compound & symmetry & case & functional & remark & isotropic hyperfine coupling constant a_iso of ⁴³Ca [MHz] & anisotropic ⁴³Ca hyperfine constant b (A∥ = a + 2b) [MHz] \\
\hline
wurtzite AlN & P63mc & Ca on Al's site next to Zr on Al's site, charge -1, spin 1/2, about Cs symmetry, nucleus: Ca with 4 N at 2.19 to 2.26 Å, part of the defect, 3.23 Å from the atom with the most spin & DD-PBE0 on HSE06 geometries & the isotropic part lacks core polarization & 0.93 & -0.72 \\
alpha-aluminum(III) oxide & R-3c & (Ge_Al–Ca_Al) defect complex, charge +1, spin 1/2, about C1 symmetry, nucleus: Ca with 6 O at 2.06 to 2.37 Å, part of the defect, 4.08 Å from the atom with the most spin & PBEsol on HSE06 geometries & the isotropic part lacks core polarization & -5.34 & -4.08 \\
m-hafnium(IV) oxide & - & (F_O–Ca_Hf) defect complex, charge 0, spin 1/2, on the O site with 3 Hf at a mean 2.08 Å, about C1 symmetry, nucleus: Ca with 1 F at 2.23 Å and 6 O at 2.25 to 2.38 Å, part of the defect, 2.35 Å from the atom with the most spin & PBEsol on HSE06 geometries & this charge is never the stable one; the isotropic part lacks core polarization & -8.06 & -2.59 \\